Calculated properties

Compound & Space group & System & Theory & Remark & Result \\
\hline
Ca4Ni2CuC5 & C2/m & - & RPBE & −0.80 eV on another face & E$_{ads}$(H) from RPBE -0.57 eV \\
tetragonal YNb$_{2}$Ga$_{4}$ & I4/mmm & (101) face & RPBE & - & E$_{ads}$(H) from RPBE -0.34 eV; E$_{ads}$(N) from RPBE -0.66 eV; ΔE_H* − ΔE_N* (RPBE) 0.32 eV \\
Rb2Cd5As4 & Cmcm & (100) surface & RPBE & relaxed again to a volume 9% larger than its try's & E$_{ads}$(H) from RPBE 0.43 eV; E$_{ads}$(O) from RPBE 0.95 eV; ΔE_H* − ΔE_O* (RPBE) -0.53 eV \\
trigonal Pd$_{6}$S & P-31c & - & RPBE & - & E$_{ads}$(H) from RPBE -0.53 eV \\
Pt4Si & P4/nmm & (113) surface & RPBE & - & E$_{ads}$(H) from RPBE -0.49 eV; E$_{ads}$(S) from RPBE -1.393 eV; ΔE_H* − ΔE_S* (RPBE) 0.90 eV \\
orthorhombic Cu$_{7}$Ag & Pmmm & - & RPBE & relaxed again to a volume 8% larger than its try's & E$_{ads}$(H) from RPBE -0.06 eV \\
orthorhombic AuGa & Pnma & (011) face & RPBE & - & E$_{ads}$(H) from RPBE 0.17 eV \\
tetragonal Pd$_{3}$Ge & I4/mcm & (101) face & RPBE & - & E$_{ads}$(H) from RPBE -0.38 eV \\
hexagonal Ba$_{3}$FeN$_{3}$ & P6$_{3}$/m & (0001) face, slab: large & RPBE & relaxed again to an a axis 7% longer than its try's & E$_{ads}$(H) from RPBE -0.64 eV \\
Ni5O6 & C2/m & (10-1) surface & RPBE & - & E$_{ads}$(H) from RPBE -0.69 eV \\
orthorhombic Ca$_{3}$Pd$_{4}$P$_{4}$ & Immm & (121) face & RPBE & - & E$_{ads}$(H) from RPBE -0.23 eV \\
CeNi2Si2 & I4/mmm & (103) surface & RPBE & - & E$_{ads}$(H) from RPBE -0.351 eV; CO adsorption energy (RPBE) -1.16 eV; E$_{ads}$(H) − E$_{ads}$(CO) (RPBE) 0.81 eV \\